Computed values

r2SCAN meta-GGA run on interstitial oxygen at an asymmetric 22° grain boundary in hexagonal close-packed ruthenium, boundary planes (10 -9 -1 7)/(5 -11 6 7), rank 70 among 136 sites, lowest MLIP energy first, solute density 0.84 nm⁻² (remark: not checked against measurements) finished: ΔE_seg (reference: solute at its most stable site in bulk Ru, negative = favourable) = -0.91 eV